First-principles data

## glassy SiO2, reaction Si-O + H2S → Si-SH + H-O of one molecule with one Si-O bond, for one representative 1.61 Å Si–O bond, attacked Si coordinated by 4 O, leaving O by 2 Si, Si–O–Si angle 158°
r²SCAN+rVV10 results
remark: barely checked against measurements; a learned potential made the glass; probably about 0.2 eV too low, to judge by coupled cluster on molecules
E(TS) − E(free molecule) − E(empty glass): 2.04 eV
activation energy E_a from the lowest-energy pre-reaction state at the bond: 2.44 eV